[DFT-HSE06] Al₃Ga₃PSb₅ [Pmm2], As replacing Sb (site 4 of 5), 1 in every 10 substituted (remark: doubtful: it includes the strain energy of another functional's geometry): substitution energy = -0.46 eV
[DFT-PBEsol] Co₃Si [P6₃/mmc], Mo replacing Co, 1 in every 18 substituted: substitution energy = 0.53 eV
[r2SCAN+rVV10] LiNbO3-type ZnTiO3 [R3c], Bi substituting for Ti, 1 in 8: substitution energy = 7.84 eV
[DFT-r2SCAN] PtPdNi6 [P4/mmm], Mn substituting for Pd, 1 in 4: substitution energy = -0.86 eV
[DFT-r2SCAN] CsRb2MgBr5 [Immm], Ba substituting for Rb, 1 in 8 (remark: doubtful): substitution energy = 0.72 eV
[PET-OMat-S (machine-learned potential)] hexagonal SnMn₃ [P6₃/mmc], In replacing Sn, 1 in every 6 substituted: substitution energy = 0.77 eV
[SG4] NiPtCa₂N [P4/mmm], Sn replacing Pt, 1 in every 6 substituted: substitution energy = 0.43 eV
[DFT-PBEsol] AlGa₂AsSb₂ [Cm], Mg replacing Al, 1 in every 6 substituted (remark: doubtful): substitution energy = 0.30 eV
[DFT-HSE06] A15 Cr₃Si, In replacing Cr, 1 in every 24 substituted: substitution energy = 3.19 eV
[DFT-HSE06] Cu3Sn [P63/mmc], Ni substituting for Sn, 1 in 6 (remark: doubtful): substitution energy = 0.97 eV
[DFT-HSE06] BiIn₄Te₂ [I4₁/amd], Cl replacing Te, 1 in every 8 substituted: substitution energy = -0.76 eV
[DFT-HSE06] PtRuHfSi₂ [I4̄m2], Co replacing Pt, 1 in every 5 substituted: substitution energy = 0.79 eV
[DFT-PBEsol] Ge3Si [Pmma], As substituting for Ge (site 1 of 3), 1 in 24: substitution energy = 0.50 eV
[AM05] Si₆C [R3m], S replacing C (site 1 of 2), 1 in every 8 substituted (remark: doubtful: it includes the strain energy of another functional's geometry): substitution energy = -2.58 eV
[DFT-PBEsol] ordered Zn₀.₂₅Cd₀.₇₅Se [P4̄3m], In replacing Zn, 1 in every 4 substituted: substitution energy = 0.87 eV
[SevenNet-0 (machine-learned potential)] AgAuLa₆ [C2/m], Pt replacing Ag, 1 in every 4 substituted (remark: doubtful: it relaxed to a cell whose proportions differ from the given one's by over 8%): substitution energy = -1.92 eV
[DFT-PBEsol] rhombohedral TiBaO₃ [R3m], Cd replacing Ti, 1 in every 7 substituted: substitution energy = 9.60 eV
[DFT-r2SCAN] ZnTi₃C₂ MAX phase, Zr replacing Ti (3-fold site), 1 in every 24 substituted: substitution energy = 0.28 eV
[PET-OMat-S (machine-learned potential)] In₂ZnS₂Se₂ [P1], I replacing Se (site 2 of 2), 1 in every 10 substituted: substitution energy = 0.40 eV
[DFT-r2SCAN] Nb₃LiO₈ [Cm], Na replacing Li, 1 in every 4 substituted: substitution energy = 0.48 eV
[DFT-PBEsol] SnIrNp [P6̄2m], Sb replacing Sn, 1 in every 9 substituted: substitution energy = 0.00 eV
[SevenNet-0 (machine-learned potential)] FeMn₃Ti₄ [P4/mmm], Zr replacing Ti (next to 8 Mn), 1 in every 16 substituted: substitution energy = 0.88 eV
[DFT-r2SCAN] ordered Mg₂PtIn₀.₅Al₀.₅ [P6̄m2], Sn replacing In, 1 in every 4 substituted: substitution energy = -0.18 eV
[rVV10] β-GaSe [P63/mmc], Ta substituting for Se, 1 in 16 (remark: doubtful: the cell isn't fully relaxed): substitution energy = 4.78 eV
[DFT-r2SCAN] AgSc₂Si₂ [P4/mbm], Er replacing Sc, 1 in every 12 substituted (remark: doubtful: it includes the strain energy of another functional's geometry): substitution energy = -0.51 eV
[DFT-PBEsol] MgScNb2N4 [P2/m], C substituting for N (next to 2 Mg, 3 Nb and 1 Sc), 1 in 16 (remark: doubtful: the cells may differ in a second way, such as a distortion that only some of them made, so their differences needn't come from the stated change): substitution energy = 2.02 eV
[BLYP] WMn4Ru [F-43m], Mo substituting for W, 1 in 4 (remark: doubtful: it includes the strain energy of another functional's geometry): substitution energy = 0.01 eV
[DFT-PBEsol] In₂Cs₄S₅ [P1̄], Rb replacing Cs (3-fold site), 1 in every 16 substituted: substitution energy = 0.13 eV
[DFT (LDA)] AlGa₅P₆ [Pmm2], Si replacing P (site 1 of 4), 1 in every 12 substituted (remark: doubtful: it includes the strain energy of another functional's geometry): substitution energy = 2.16 eV
[DFT-r2SCAN] L21 AlCo₂Mn, Bi replacing Mn, 1 in every 8 substituted: substitution energy = 2.85 eV
[DFT-PBEsol] B2 CoAl [Pm-3m], Zn substituting for Al, 1 in 16: substitution energy = 1.05 eV
[optB88-vdW] NiSi₂ [Fm3̄m], Mg replacing Si, 1 in every 32 substituted (remark: doubtful: it includes the strain energy of another functional's geometry): substitution energy = -0.91 eV